DFT results

β-gallia, Cd incorporated on the Ga sublattice, octahedrally coordinated Ga site, q = -1, defect density 1e20 cm⁻³, without phonon-carrier scattering by HSE06 (partly with r²SCAN force constants) + T-matrix and Boltzmann transport (remark: the same calculation in r2SCAN missed its lab check on dopants that give free carriers) → average inverse relaxation time for phonon-defect scattering at 1.5 THz (mass term only) 0.19 ns⁻¹, average inverse relaxation time for phonon-defect scattering at 2 THz (mass term only) 0.82 ns⁻¹, average inverse relaxation time for phonon-defect scattering at 3 THz (mass term only) 7.8 ns⁻¹, average inverse relaxation time for phonon-defect scattering at 4 THz (mass term only) 24 ns⁻¹, average inverse relaxation time for phonon-defect scattering at 6 THz (mass term only) 13 ns⁻¹